Calculated properties

rev-vdW-DF2 gives the reaction MoCp(CO)2(NO)* → Mo(cyclo[CCHCHCHCH])(CO)2(NO)* + H* on Mo(321) precovered with 10.8 O per nm² (surface cell area 1.67 nm²) (remark: this method missed its lab check on clean surfaces' barriers; the barrier may be too high, as the path starts above the reactants' lowest state) an activation energy (E_a) relative to the adsorbed reactant state of 1.88 eV, a transition-state energy referenced to the vapour-phase reactant of -1.25 eV and a transition-state energy relative to that on the clean surface, both referenced to the gas phase of 3.88 eV.

r²SCAN+rVV10 gives one Mo atom on free-standing monolayer 1H-MoTe2 with one Te vacancy in the upper face (where it lands from above, in a periodic sheet of 62 atoms) a highest occupied molecular orbital (HOMO) energy with respect to the vacuum on the atom's side of the sheet of -4.80 eV and a bottom empty electronic level, measured from the vacuum level on the side where the atom sits of -4.22 eV.

r2SCAN gives an unsupported 1.28-nm-thick nanosheet with (0001) faces, made of WC (tungsten monocarbide) [P-6m2] (9 atomic planes, W termination on each side, ordered F adsorption on the top surface at 6.8 atoms nm⁻², [11-20] transport at 300 K) (remark: not checked against measurements) a ballistic conductance per width G/W at -0.2 eV relative to the Fermi level of 5.39 G₀/nm, a ballistic conductance per width G/W at -0.1 eV relative to the Fermi level of 5.27 G₀/nm, a ballistic conductance per width G/W at +0.1 eV relative to the Fermi level of 5.56 G₀/nm and a ballistic conductance per width G/W at +0.2 eV relative to the Fermi level of 5.38 G₀/nm.

r2SCAN gives substitutional In on Cu sites at the (112)[1-10] symmetric tilt grain boundary of θ-phase CuAl2 (Cu-site substitution at the site of greatest compression, GB area per solute 0.83 nm²) (remark: not checked against measurements) a solute binding energy relative to a substitutional site in bulk CuAl2, negative if bound of 0.04 eV.

r²SCAN+rVV10 predicts that a Pt_i center in stibnite diantimony trisulfide [Pnma] has a d_NN(Pt–S) at q = +4 of 2.44 Å, a d_NN(Pt–S) at q = 0 of 2.22 Å and a d_NN(Pt–S) at q = -2 of 2.40 Å.

HSE06 on r²SCAN geometries predicts that an O atom (bonded to 2 In and 1 Ga; to 3 In and 1 Ga without the defect; 1.69 Å from the defect) at an O vacancy (charge +2; the missing O was bonded to 2 In and 1 Ga; nearest metals Ga at 2.1 Å, In at 2.5 Å, In at 2.7 Å, In at 3.1 Å and In at 3.2 Å) in In-Ga-O in the amorphous phase (In:Ga at. ratio 3:1) (remark: such values missed their lab check; a learned potential made the glass) has a nuclear quadrupole coupling constant C_Q of ¹⁷O of 4.78 MHz.

r²SCAN+rVV10 gives polar orthorhombic (Pca21) Hf0.5Zr0.5O2 with Ti on 12.5% of the cation sites ((111) film at -2% biaxial strain, one quasi-random Hf14Zr14Ti4O64 cell, uniform polarization reversal through the tetragonal structure) (remark: this method missed its lab check; the tetragonal structure is distorted; real films switch at far lower fields) an ideal coercive field from the steepest point of the switching energy profile, forward of 9.7 MV/cm and an ideal coercive field from the steepest point of the switching energy profile, backward of 10.0 MV/cm.

DLPNO-CCSD(T)/CBS//B3LYP-D4 plus ωB97M-V/SMD solvation gives the oxidation of the Ga–P bond in the GaP cluster model Ga(OH)2(H2O)-PH2 by H2O2 in aqueous solution (additional explicit waters: none, etchant: 1 mol/L, oxidation mechanism: stepwise) (remark: this method missed its lab check; B3LYP-D4 and ωB97M-V disagree, so the saddle may be misplaced; the metal has fewer neighbors than in many solids, so may react far more easily than its film; the metal may hold too few waters; ωB97M-V's barriers on metals are below measured ones) an activation free energy at 25 °C (largest rise from the reactants or any earlier minimum) of 95.1 kJ/mol and a log10 of the Eyring rate constant per bond (s⁻¹) at 25 °C and 1 M etchant of -3.9.

B3LYP-D4/C-PCM gives the silicon nitride wet-etch step in which aqueous HF with acetic acid breaks the Si-N bond of the model cluster Si(NH2)2(OH)-NHSiH3 (explicit solvation by 3 extra waters, 1 molar etchant in preassociated form, associative channel) (remark: this method missed its lab check; probably overstates the barrier, as another protonated group would leave first; ωB97M-V's Si-N barriers are far below those from measured etch rates) a ΔG(lower → upper point) at T = 25 °C using the barrier-determining pair from ωB97M-V of 21.6 kJ/mol.

transition-state theory on PBEsol with r²SCAN+rVV10's prefactor gives an isolated Al adatom at a close-packed step edge of Pt(100) (remark: the same calculation in r2SCAN+rVV10 missed its lab check on barriers) a downhill hop rate across the step edge, per path, 25 °C of 7.1e-10 s⁻¹, a downhill hop rate across the step edge, per path, 100 °C of 1.9e-05 s⁻¹, a downhill hop rate across the step edge, per path, 250 °C of 2.2 s⁻¹ and a downhill hop rate across the step edge, per path, 400 °C of 1400 s⁻¹.

r2SCAN predicts that a Ga atom (bonded to 5 O at 1.84 to 2.04 Å) in amorphous Ga2O3 (defect-free, quenched sample 8) (remark: such values missed their lab check; a learned potential made the glass) has a nuclear quadrupole coupling constant C_Q of ⁷¹Ga of 22.9 MHz and an EFG asymmetry parameter η of 0.81.

r2SCAN predicts that the Sn_Hf–S_O pair in monoclinic hafnium(IV) oxide (charge +4, at a 3-fold site of O, C1 symmetry, atom: the defect's S, with 2 O, 1 Sn and 2 Hf as neighbours) has an on-site IFC along the stiffest principal axis (rest of the lattice fixed) of 43.8 eV/Å², a self-force constant along the middle principal axis with the rest of the lattice frozen of 31.9 eV/Å² and a minimum principal value of the onsite force-constant tensor Φ_ii (all other atoms clamped) of 23.2 eV/Å².

HSE06 on r²SCAN geometries predicts that an O atom (bonded to 2 In and 2 Zn; 2.87 Å from the defect) (the lower in coupling of 2 such) at an O vacancy holding one H (charge -1; as H on metal; the missing O was bonded to 2 In and 2 Zn; nearest metals Zn at 1.9 Å, In at 2.1 Å, Zn at 2.4 Å, In at 2.5 Å and Zn at 2.9 Å) in In-Zn-O in the amorphous phase (In:Zn at. ratio 1:2) (remark: such values missed their lab check; a learned potential made the glass; it may ionize in a larger cell; metals trap two of the electrons, and in HSE06 such forms are almost never as stable as charge +1; includes a lasting rearrangement of the glass) has a nuclear quadrupole coupling constant C_Q of ¹⁷O of -2.51 MHz.

PBEsol gives polar Pca2₁ HfO2 containing Li on 6.25% of cation sites together with compensating O-site vacancies on 4.69% of O sites (σ = 0, Hf30Li2O61 SQS (one configuration), monodomain, direction 1 = longest axis, direction 3 = +P defined from the fluorite structure) (remark: not checked against measurements) a second-order elastic constant C44 of 65 GPa, a second-order elastic constant C55 of 55 GPa and a second-order elastic constant C66 of 76 GPa.

PBEsol ΔSCF on r²SCAN geometries gives W on Ga's site in zinc-blende GaAs [F-43m] (charge -1, atom: As with 1 W at 2.43 Å and 3 Ga at 2.46 Å, 2.4 Å from the defect) (remark: such values missed their lab check; one k-point can split like atoms by about 0.3 eV) an E_B(As 3d) − E_B(As 3d, perfect crystal) of -0.50 eV.

r²SCAN+rVV10 gives GaMe3 adsorbed on Ge(100)-(2×1), with one SH and one H on each dimer, and every SH on the same side of the row (0.78 intact molecules per nm²) (remark: not checked against measurements; at best metastable, as a reacted form is lower in r2SCAN+rVV10) an adsorption energy (negative if bound) of -0.64 eV.

PBE0-D3(BJ)//ωB97X-D3(BJ) gives the reactant complex of the gas-phase protolysis Ta(OH)3Cl2 + H2O → Ta(OH)4Cl + HCl (singlet) (remark: not checked against measurements) an enthalpy relative to the separated reactants at 298 K of -58.1 kJ/mol.

ωB97M-V with measured sublimation enthalpies predicts that the Rh(CH2CHCH2)(CO)2 + O2 reaction Rh(CH2CHCH2)(CO)2(g) + 21/4 O2(g) → Rh(s) + 5 CO2(g) + 5/2 H2O(g) (remark: this method missed its lab check) has an enthalpy of reaction at 298 K of -24.49 eV.

r²SCAN with HSE06 band edges gives an Ag_i center in alpha-beryllium monoxide (remark: a lower state may be missing; the guest may have taken a host atom's site; less sure for a partly filled d or f shell; the carriers may be the host's own; the host's gap may be too narrow) a (1+/0) thermodynamic transition level above the valence band edge of 6.54 eV, a (1+/0) thermodynamic transition level below the conduction band edge of 3.02 eV, a (0/1-) thermodynamic transition level above the valence band edge of 7.25 eV and a (0/1-) thermodynamic transition level below the conduction band edge of 2.31 eV.

r²SCAN+rVV10 gives lanthanum and molybdenum co-doped tetragonal-phase Hf0.5Zr0.5O2 (P42/nmc), at 12.5% and 6.25% of cation sites, respectively (fully relaxed Hf13Zr13La4Mo2O64 supercell, one special quasi-random structure) (remark: the tetragonal cell is distorted, and is tetragonal only on average) a mean Born dynamical charge of La of 4.29 e, a mean Born dynamical charge of Hf of 5.30 e, a mean Born dynamical charge of Zr of 5.40 e, a mean Born dynamical charge of Mo of 6.20 e and a mean Born dynamical charge of O of -2.63 e.

r²SCAN+rVV10 predicts that a free-standing (101) film of 8 cation layers cut from non-polar orthorhombic (Pbcn) Hf0.5Zr0.5O2 (indexed on a 4.9 × 5.7 × 5.2 Å cell, Hf and Zr in alternate planes, with 2 H2O taken up on each face per 41 Å² cell) (remark: not checked against measurements; it may have no barrier to the lower form; sensitive to the arrangement of H; only metastable) has an average bond length d of OH with 3 cation neighbors on the higher-vacuum-level side of 2.30 Å and an average Bader charge q(OH) at sites with 3 nearest-neighbour cations on the face of higher vacuum level of -0.69 e.

r2SCAN predicts that the 10 O atoms (those within 4 Å of the defect) at an O vacancy (charge +2; the missing O was bonded to 2 In and 1 Ga; nearest metals In at 2.1 Å, In at 2.4 Å, Ga at 2.8 Å, Ga at 3.1 Å and Zn at 3.3 Å) in amorphous In-Ga-Zn-O (In:Ga:Zn = 2:3:1) (remark: not checked against measurements; a learned potential made the glass; includes a lasting rearrangement of the glass; without the cell's charged background, about 0.2 eV higher per unit of positive charge) has a mean O 1s binding energy shift in the initial-state approximation, relative to the same atoms without the defect of 0.01 eV.

r²SCAN+rVV10 predicts that polar orthorhombic HfO2 (space group Pca2_1) with compensating V_O on 1.56% of O sites and Y on 6.25% of cation sites, the dopants filling adjacent cation planes normal to the b axis in turn (unstrained Hf30Y2O63 supercell) has a density of 10.142 g/cm³ and an effective polar phonon frequency of 303 1/cm.

ωB97M-V/SMD//B3LYP-D4 with no outer waters gives the aqueous conversion of [Ce(C5H7O2)(H2O)6]³⁺ (square antiprismatic, singlet, ligand bound by 2 carbonyl O) to [Ce(C5H7O2)(H2O)7]³⁺ (capped square antiprismatic, singlet, ligand bound by 2 carbonyl O) (balanced by liquid water; ligand, in any protonation state: acetylacetonate) (remark: not checked against measurements) a ΔG°(25 °C) of 0.0 kJ/mol.

PW6B95-D3(BJ)//ωB97X-D3(BJ) gives ZrF4 + (CH3)3CNH2 → Zr((CH3)3CNH)F3 + HF (protonolysis, gas phase) (remark: the same calculation in ωB97M-V missed its lab check on transition metals' reaction enthalpies) an enthalpy change from reactants to products at 298 K of 93.8 kJ/mol.

PW6B95-D3(BJ)//ωB97X-D3(BJ) gives the gas-phase adduct of RuF5 with CH3OH preceding protonolysis to Ru(CH3O)F4 and HF (quartet state) (remark: not checked against measurements) an enthalpy relative to the separated reactants at 298 K of -157.5 kJ/mol.

binary-encounter-Bethe (BEB) theory on G0W0 levels//ωB97X-D3(BJ) predicts that gaseous Ni(iPr-amd) (name: (N,N'-diisopropylacetamidinato)nickel) (remark: not checked against measurements) has a total electron ionization (EI) cross-section maximum of 32.9 Å² and an electron impact energy at maximum σ_ion of 78 eV.

PBEsol gives LaLuO3 in its perovskite form ((111) film at 0% biaxial strain, space group Pnma, pseudocubic axes a ≤ b ≤ c, single domain at 0 K and fixed strain) (remark: not checked against measurements) a large-signal ε_r (E ⊥ film plane, ±1 MV/cm) of 32.2, an electric-field-induced polarisation normal to the film plane at 1 MV/cm of 2.77 μC/cm² and an energy stored per unit volume at a through-thickness field of 1 MV/cm of 1.38 J/cm³.

RPBE on r²SCAN geometries gives cadmium diffusion via vacancies in TaSi2 (tantalum disilicide) [P6_222] (on the Si sublattice, in a pair with one Si vacancy) (remark: not checked against measurements; activation energies built on it missed their lab check) an activation energy for migration within the (001) plane of 0.95 eV, an upper bound on the migration barrier for three-dimensional diffusion of 0.96 eV and a peak energy of the highest impurity–vacancy exchange step, measured from the most strongly bound impurity–vacancy pair of 0.82 eV.

PW6B95-D3(BJ)//ωB97X-D3(BJ) gives the reactant complex of the gas-phase ligand exchange NbH3Cp2 + AlCl3 → NbH3CpCl + AlCpCl2 (multiplicity = 1) (remark: not checked against measurements) an enthalpy relative to the separated reactants at 298 K of -139.3 kJ/mol.

LAK gives Si on Ru's site in a stack of amorphous Al2O3 between Ru(0001) electrodes (in the electrode's outer plane at interface 1, at a site bonded to 1 O + 9 Ru, 10.5×10¹³ per cm²) (remark: one site in one model; only its sign was checked against measurements) a change in electron barrier height, ΔΦ_B,n (positive = higher EWF) of -0.11 eV.

RPBE//r²SCAN+rVV10 predicts that the reaction OH(surface) + 1/2 Br2(g) → Br(surface) + 1/2 O2(g) + 1/2 H2(g) on surface obtained from hydroxylated MgO(111) (13.1 bridging OH per nm²) by 1.1 OH-to-Br substitutions per nm² (0.92 nm² surface cell) (remark: not checked against measurements) has a mean ΔE_rxn from zero up to this coverage of 1.58 eV.